DFT results

Crystal  System  Theory  Remark  Result
single P_Al defect 2.9 Å beneath the Al-terminated NiAl(100) surface  -  rev-vdW-DF2  this method missed its lab check on pure metals; the clean slab may be magnetic  E_subst for P replacing Al, with μ(P) = E(PH₃, gas) − (3/2)E(H₂, gas) and μ(Al) = E(solid Al) per atom 0.96 eV
isolated neutral He–Ir diatomic system  lowest state found, E(AB) − E(A) − E(B)  scalar-relativistic MP2  not checked against measurements; lacks spin-orbit coupling, which matters here  E_int at R = 1.2 Å 5.135 eV; E_int at R = 1.3 Å 3.026 eV; E_int at R = 1.4 Å 2.024 eV; E_int at R = 1.6 Å 1.315 eV; E_int at R = 1.8 Å 0.768 eV; E_int at R = 2 Å 0.504 eV